At the HSE06 level, ZnFeP2O7 (P1, no. 1) shows an atomic volume of 11.5 Å^3/atom.